optB88-vdW gives InGaAlBAsN<sub>3</sub> (P1) a calculated band-gap energy of 0.52 eV.

r²SCAN+D4 predicts that CdZnS<sub>2</sub> (Cm) has a calculated band-gap energy of 1.93 eV.

DFT-HSE06 gives Sc<sub>4</sub>C<sub>3</sub> (I-43d) a calculated band-gap energy of 1.02 eV.

HSEsol predicts that Hf<sub>3</sub>Co<sub>6</sub>AlIn<sub>2</sub> (Immm) has a calculated band-gap energy of 0.00 eV.

DFT-HSE06 predicts that MgBi<sub>2</sub>HfO<sub>6</sub> (R3) (+4.5% [11-20]/[0001] shear strain) (remark: doubtful: the k-points may have missed a band edge, or a crossing of bands) has a calculated band-gap energy of 4.37 eV.

DFT-r2SCAN predicts that TiVI<sub>6</sub> (P-31m) (cell parameters taken from ZrVI<sub>6</sub>) has a calculated band-gap energy of 0.24 eV.

LAK predicts that SrPbTi<sub>2</sub>SnO<sub>8</sub> (Cm) has a calculated band-gap energy of 2.74 eV.

DD-RSH-CAM gives Sn<sub>2</sub>PtSe<sub>6</sub> (P-31m) a calculated band-gap energy of 1.52 eV.

DFT-HSE06 gives AlBN<sub>2</sub> (R3m) (uniaxial strain ε = +1.6% along [0001]) a calculated band-gap energy of 4.40 eV.

DFT-r2SCAN predicts that Hf2ZrS3Se3 (P3m1) (at 2 GPa) has a calculated band-gap energy of 0.49 eV.

r²SCAN+rVV10 gives MnAg<sub>2</sub>AuS<sub>4</sub> (I-42m) (ε<sub>biax</sub> = +1% in the (001) plane) a calculated band-gap energy of 0.00 eV.

LDA (VWN) predicts that NiAu<sub>2</sub> (I4/mmm) has a calculated band-gap energy of 0.00 eV.

SCAN predicts that WPd3 (I4/mmm) (-1% uniaxial strain along [110]) has a calculated band-gap energy of 0.00 eV.

DFT-HSE06 predicts that MgAl<sub>2</sub>Se<sub>4</sub> (I-42m) has a calculated band-gap energy of 3.09 eV.

In experiments on unstrained V3Ge (A15, Pm-3n), the band gap is 0 eV (a metal, no gap). HSE12s gives A15 V<sub>3</sub>Ge (uniaxial strain ε = -1% along [001]) a calculated band-gap energy of 0.00 eV.

HISS predicts that V<sub>2</sub>Al<sub>3</sub> (C2/m) has a calculated band-gap energy of 0.00 eV.

HSE06+D3(BJ) predicts that Ag3Ga3S3Te2Se (P31m) (on the lattice of In3Ga3S3Te2Se) has a calculated band-gap energy of 0.00 eV.

DFT-HSE06 gives InAl<sub>3</sub>P<sub>2</sub>SbAs (Amm2) (under 1.5 GPa) a calculated band-gap energy of 0.57 eV.

DFT-r2SCAN gives MoNiGa (I4mm) (cell parameters taken from TaNiGa) a calculated band-gap energy of 0.00 eV.

DFT-HSE06 predicts that LaAuSe<sub>2</sub> (C2/m) (cell parameters taken from LaAuS<sub>2</sub>) has a calculated band-gap energy of 1.99 eV.

DFT-r2SCAN predicts that ZrCuIn<sub>5</sub> (P4/mmm) has a calculated band-gap energy of 0.00 eV.

DFT (LDA) gives HfZrSn2S8 (C2/m) (remark: doubtful: the gap is so narrow that the bands may be crossed or inverted) a calculated band-gap energy of 0.14 eV.

DFT-PBEsol predicts that Ga<sub>3</sub>AlN<sub>2</sub>Sb<sub>2</sub> (P3m1) (remark: doubtful: it relaxed to a cell whose proportions differ from the given one's by over 8%) has a calculated band-gap energy of 0.00 eV.

rVV10 gives Ru<sub>2</sub>Co<sub>3</sub> (C2/m) a calculated band-gap energy of 0.00 eV.

r²SCAN0 gives HgTl<sub>2</sub>PbCl<sub>4</sub> (C2/m) (ε<sub>biax</sub> = -1% in the (100) plane) a calculated band-gap energy of 3.28 eV.

HISS predicts that MnPd<sub>2</sub>PtO<sub>6</sub> (Cmmm) (remark: doubtful) has a calculated band-gap energy of 0.54 eV.

DFT-HSE06 predicts that Co<sub>2</sub>Al<sub>2</sub>SnSi (Imma) has a calculated band-gap energy of 0.00 eV.

DFT-HSE06 gives MgZn<sub>2</sub>Te<sub>3</sub> (P3m1) (cell parameters taken from MgCd<sub>2</sub>Te<sub>3</sub>) a calculated band-gap energy of 1.68 eV.

DFT-HSE06 gives NbMo<sub>2</sub>Al (Ama2) (cell parameters taken from WMo<sub>2</sub>Al) a calculated band-gap energy of 0.00 eV.

DFT-HSE06 predicts that GaAlB2N4 (R3m) (at 9 GPa) has a calculated band-gap energy of 3.97 eV.

DFT-r2SCAN predicts that W2Nb (Cmmm) (on the lattice of W2Mo) has a calculated band-gap energy of 0.00 eV.

DFT-r2SCAN gives LaScO<sub>2</sub>S (P4mm) a calculated band-gap energy of 3.52 eV.